First-principles data

Calculations on SiH3SiH2 adsorbed on Si-precovered Rh(211) with 3.7 Si atoms per nm² (slab cell with a surface area of 1.07 nm²) with RPBE//rev-vdW-DF2 (remark: the same calculation in rev-vdW-DF2 missed its lab check on clean surfaces; a bond is so stretched that an adsorbate may be little more than its pieces; a pose with a barely broken bond is lower; an adsorbed state may be short-lived; the clean surface was searched harder than the layer) yield a change in adsorption energy relative to the clean surface (positive = weaker binding) of 0.28 eV. Calculations on HCOOH adsorbed on Cl-precovered Ir(111) with 7.8 Cl atoms per nm² (slab cell with a surface area of 1.03 nm²) with rev-vdW-DF2 (remark: this method missed its lab check on clean surfaces; the search may have missed a lower arrangement of the layer; it binds differently on the clean surface) yield a change in adsorption energy relative to the clean surface (positive = weaker binding) of 0.45 eV. With optB88-vdW//rev-vdW-DF2, we obtain for RuOF4 adsorbed on Zn-precovered Ru(0001) with 15.7 Zn atoms per nm² (slab cell with a surface area of 1.02 nm²) (remark: the same calculation in rev-vdW-DF2 missed its lab check on clean surfaces; an adsorbed state may be short-lived; it binds differently on the clean surface) a change in adsorption energy relative to the clean surface (positive = weaker binding) of 1.64 eV. Calculations on CH3O adsorbed on Mo(110) with a precoverage of 2.9 (CH3)3CN nm⁻² (slab cell with a surface area of 1.75 nm²) with optB88-vdW//rev-vdW-DF2 (remark: the same calculation in rev-vdW-DF2 missed its lab check on clean surfaces; the clean surface's cell may differ in width) yield a change in adsorption energy relative to the clean surface (positive = weaker binding) of 0.32 eV. With rev-vdW-DF2, we obtain for RuCl2(CO)3 adsorbed on Al-terminated RuAl(100) precovered with 5.6 CH3 per nm² (1.07 nm² cell) (remark: this method missed its lab check on clean surfaces; the layer rearranges into a higher form than its reference, and a lower one may exist; an adsorbed state may be short-lived; it may split as it lands; it binds differently on the clean surface) a change in adsorption energy relative to the clean surface (positive = weaker binding) of 1.72 eV. With optB88-vdW//rev-vdW-DF2, we obtain for NbBr5 adsorbed on Si-terminated NbSi2(10-12) precovered with 7.8 Cl per nm² (1.53 nm² cell) (remark: the same calculation in rev-vdW-DF2 missed its lab check on clean surfaces; the surface itself rearranges; an adsorbed state may be short-lived; it may split as it lands; the layer has a lower arrangement that the search missed; it binds differently on the clean surface) a change in adsorption energy relative to the clean surface (positive = weaker binding) of 2.05 eV. With RPBE//rev-vdW-DF2, we obtain for MoO2Br2 adsorbed on Si-terminated Mo3Si(110) precovered with 3.7 N(CH3)2 per nm² (1.35 nm² cell) (remark: the same calculation in rev-vdW-DF2 missed its lab check on clean surfaces; the layer rearranges into a higher form than its reference, and a lower one may exist; it may split as it lands; the search may have missed a lower arrangement of the layer) a change in adsorption energy relative to the clean surface (positive = weaker binding) of 1.92 eV.